Computed values

Q: What does DFT-PBEsol give for Y2ScNb in Pmm2?
A: The formation energy is 0.23 eV atom⁻¹.

Task: estimate the DFT-PBE result for WSSe in P-6m2, no. 187 (remark: doubtful: it includes the strain energy of another functional's geometry).
Answer: formation energy -0.68 eV atom⁻¹

Q: What does PBE+D3(BJ) give for rock salt CdO?
A: The formation energy is -1.08 eV atom⁻¹.
In the lab, it shows a formation enthalpy of -61.5 kcal/mol (monteponite, 298 K).

Task: estimate the DFT-PBEsol result for FeCoNi2 in R-3m, no. 166.
Answer: formation energy 0.01 eV atom⁻¹

Task: estimate the DFT-r2SCAN result for MnPtNi6 in Pmm2, no. 25 (remark: doubtful: it includes the strain energy of another functional's geometry).
Answer: formation energy -0.11 eV atom⁻¹

Task: estimate the DFT (LDA) result for Ni3Cu3Sn2 in R-3m, no. 166 (remark: doubtful: it includes the strain energy of another functional's geometry).
Answer: formation energy 0.03 eV atom⁻¹

Q: What does PBE+D3(BJ) give for NbW2MoSe8 in P3m1, no. 156?
A: The formation energy is -0.65 eV atom⁻¹.

Task: estimate the DFT-PBEsol result for SrCaHf2O6 in P4/mmm, no. 123 (remark: doubtful).
Answer: formation energy -3.37 eV atom⁻¹

Task: estimate the DFT (LDA) result for BaSrMo2O6 in Fm-3m, no. 225 (remark: doubtful: it includes the strain energy of another functional's geometry).
Answer: formation energy -2.81 eV atom⁻¹

Task: estimate the DFT-PBEsol result for InGaAsSb in Pmm2, no. 25.
Answer: formation energy -0.13 eV atom⁻¹

Task: estimate the DFT-r2SCAN result for Sr2HfTiO6 in Pmm2.
Answer: formation energy -3.59 eV atom⁻¹

Q: What does PBE+SOC give for NbRu in P4/mmm?
A: The formation energy is -0.16 eV atom⁻¹.

Q: What does DFT-PBEsol give for V2CSi in R-3m?
A: The formation energy is -0.52 eV atom⁻¹.

Task: estimate the RPBE result for Fe2Ni in Fm-3m.
Answer: formation energy 0.51 eV atom⁻¹

Q: What does DFT-PBEsol give for Ti5W3C4 in R3m, no. 160?
A: The formation energy is -0.44 eV atom⁻¹.

Q: What does DFT-PBE give for Ba2TiMoO6 in P4/mmm, no. 123 (remark: doubtful: it includes the strain energy of another functional's geometry)?
A: The formation energy is -2.74 eV atom⁻¹.

Q: What does PET-OMat-S+D3(BJ) (machine-learned potential) give for Mn3HgS3Se in Pm, no. 6?
A: The formation energy is -0.48 eV atom⁻¹.

Task: estimate the PET-MAD-S 1.6 (machine-learned potential) result for Y2ScAlN4 in R3m, no. 160.
Answer: formation energy -1.76 eV atom⁻¹

Task: estimate the DFT-PBEsol result for CsKCa2As2 in Pmmm, no. 47.
Answer: formation energy -0.62 eV atom⁻¹

Task: estimate the DFT-r2SCAN result for Ca2ZrRuO6 in P4/mmm, no. 123.
Answer: formation energy -2.69 eV atom⁻¹

Task: estimate the DFT-PBE result for PbSi4Ge5 in R3m, no. 160.
Answer: formation energy 0.14 eV atom⁻¹

Q: What does DFT-PBEsol give for Cd6MgSeTe6 in Cm, no. 8 (remark: doubtful: it includes the strain energy of another functional's geometry)?
A: The formation energy is -0.44 eV atom⁻¹.

Q: What does DFT-PBE give for BaSrPI in R3m, no. 160?
A: The formation energy is -1.66 eV atom⁻¹.

Q: What does DFT (LDA) give for SrCaCr2Bi4 in P4mm, no. 99 (remark: not the ground state; doubtful)?
A: The formation energy is -0.09 eV atom⁻¹.

Task: estimate the DFT-PBE result for Zn2HfSnO6 in R3, no. 146.
Answer: formation energy -2.03 eV atom⁻¹

Task: estimate the PET-OMAD-S (machine-learned potential) result for AlB5P6 in Amm2, no. 38 (remark: doubtful: it includes the strain energy of another functional's geometry).
Answer: formation energy 0.16 eV atom⁻¹

Q: What does DFT (LDA) give for SnGeS2 in Cmc21 (remark: doubtful: it includes the strain energy of another functional's geometry)?
A: The formation energy is -0.41 eV atom⁻¹.

Task: estimate the DFT-PBEsol result for MgGa2GeN4 in I-4, no. 82.
Answer: formation energy -0.59 eV atom⁻¹

Task: estimate the rev-vdW-DF2 result for SnMoS3Se in P3m1 (remark: doubtful: it includes the strain energy of another functional's geometry).
Answer: formation energy -0.40 eV atom⁻¹

Task: estimate the DFT-PBEsol result for Li2FeP2S6 in P312.
Answer: formation energy -0.61 eV atom⁻¹

Task: estimate the PBE+D3(BJ) result for MgCdZnTe3 in P3m1, no. 156 (remark: doubtful: it includes the strain energy of another functional's geometry).
Answer: formation energy -0.48 eV atom⁻¹

Q: What does vdW-DF-cx give for Co5Pd3 in C2/m (remark: doubtful: it includes the strain energy of another functional's geometry)?
A: The formation energy is 0.11 eV atom⁻¹.